Calculated properties

DFT (r2SCAN) run on monoclinic RhIrGe4 (C2/c) (remark: metallic, and in good metals electrons carry most of the heat) finished: K/μ = 7.20, longitudinal elastic wave velocity (vl) = 4.29 km/s, sound velocity vT (shear mode) = 1.47 km/s, Debye velocity = 1.67 km/s, Debye temperature (ΘD) = 193 K, κL,min = 0.61 W/(m·K)
DFT (r2SCAN) run on monoclinic Sr2SmSbO6 (P21/c) finished: K/μ = 1.96, longitudinal elastic wave velocity (vl) = 6.16 km/s, sound velocity vT (shear mode) = 3.39 km/s, Debye velocity = 3.78 km/s, Debye temperature (ΘD) = 462 K, κL,min = 1.2 W/(m·K)
DFT (r2SCAN) run on rhombohedral V3Mn2Al2 (R-3m) (remark: metallic, and in good metals electrons carry most of the heat) finished: K/μ = 1.21, longitudinal elastic wave velocity (vl) = 6.64 km/s, sound velocity vT (shear mode) = 4.16 km/s, Debye velocity = 4.59 km/s, Debye temperature (ΘD) = 571 K, κL,min = 1.5 W/(m·K)
DFT (r2SCAN) run on orthorhombic RbEr2Cu3S5 (Cmcm) finished: K/μ = 1.67, longitudinal elastic wave velocity (vl) = 4.39 km/s, sound velocity vT (shear mode) = 2.53 km/s, Debye velocity = 2.81 km/s, Debye temperature (ΘD) = 308 K, κL,min = 0.71 W/(m·K)
DFT (r2SCAN) run on La3TaO7 (Cmmm) finished: K/μ = 1.99, longitudinal elastic wave velocity (vl) = 5.97 km/s, sound velocity vT (shear mode) = 3.27 km/s, Debye velocity = 3.65 km/s, Debye temperature (ΘD) = 437 K, κL,min = 1.1 W/(m·K)
r²SCAN+U run on Fe5O8 (C2/m) finished: K/μ = 2.90, longitudinal elastic wave velocity (vl) = 6.64 km/s, sound velocity vT (shear mode) = 3.23 km/s, Debye velocity = 3.62 km/s, Debye temperature (ΘD) = 488 K, κL,min = 1.5 W/(m·K)
DFT (r2SCAN) run on Sc3MgN (Cm) (remark: metallic, and in good metals electrons carry most of the heat) finished: K/μ = 1.91, longitudinal elastic wave velocity (vl) = 6.45 km/s, sound velocity vT (shear mode) = 3.58 km/s, Debye velocity = 3.98 km/s, Debye temperature (ΘD) = 444 K, κL,min = 1.1 W/(m·K)
r²SCAN+U run on Sr3Co2IrO9 (C2) finished: K/μ = 2.63, longitudinal elastic wave velocity (vl) = 5.87 km/s, sound velocity vT (shear mode) = 2.95 km/s, Debye velocity = 3.30 km/s, Debye temperature (ΘD) = 429 K, κL,min = 1.2 W/(m·K)
r²SCAN+rVV10 run on cubic LaBi3 (Pm-3m) (remark: metallic, and in good metals electrons carry most of the heat) finished: K/μ = 4.11, longitudinal elastic wave velocity (vl) = 2.75 km/s, sound velocity vT (shear mode) = 1.18 km/s, Debye velocity = 1.33 km/s, Debye temperature (ΘD) = 126 K, κL,min = 0.29 W/(m·K)
DFT (r2SCAN) run on triclinic La2Ru2Ga3 (P-1) (remark: metallic, and in good metals electrons carry most of the heat) finished: K/μ = 3.18, longitudinal elastic wave velocity (vl) = 4.16 km/s, sound velocity vT (shear mode) = 1.96 km/s, Debye velocity = 2.20 km/s, Debye temperature (ΘD) = 240 K, κL,min = 0.60 W/(m·K)
DFT (r2SCAN) run on tetragonal Ca2Cu3ZnGa4 (P-4m2) (remark: metallic, and in good metals electrons carry most of the heat) finished: K/μ = 2.49, longitudinal elastic wave velocity (vl) = 4.53 km/s, sound velocity vT (shear mode) = 2.32 km/s, Debye velocity = 2.59 km/s, Debye temperature (ΘD) = 297 K, κL,min = 0.75 W/(m·K)
r²SCAN+U run on Ba2HfMoO6 (I4/mmm) finished: K/μ = 1.84, longitudinal elastic wave velocity (vl) = 6.26 km/s, sound velocity vT (shear mode) = 3.51 km/s, Debye velocity = 3.91 km/s, Debye temperature (ΘD) = 481 K, κL,min = 1.3 W/(m·K)